Simulation summary

DFT-r2SCAN gives PtGeSi (P21/c) a product of resistivity and electron mean free path along the least favourable axis of 20.6 ×10⁻¹⁶ Ω m².

DFT-r2SCAN gives UNiB4 (uranium nickel boride) (I4/mmm) an average Bader volume of U of 17.5 Å³, an average Bader volume of Ni of 10.5 Å³ and an average Bader volume of B of 8.0 Å³.

DFT-r2SCAN gives KCu3Te2 (C2/m) an average Bader charge of K of 0.80 e, an average Bader charge of Cu of 0.17 e and an average Bader charge of Te of -0.66 e.

r²SCAN+rVV10 predicts that CaPbMgCl6 (calcium lead magnesium chloride) (P-31c) has a per-atom electron population of the occupied Pb(6s) states of 2.0, an occupied Pb 6s band centre relative to the VBM of -5.81 eV, a per-atom electron population of the occupied Pb(6p) states of 1.2, a per-atom electron population of the occupied Cl(3p) states of 5.7 and an occupied Cl 3p band centre relative to the VBM of -1.77 eV.